Computed values

(010)-oriented Zn2MgO3 surface in Pmn2_1, 9.6 Å slab by AM05 (remark: doubtful: it includes the strain energy of another functional's geometry) -> surface energy γ 1.44 J m⁻²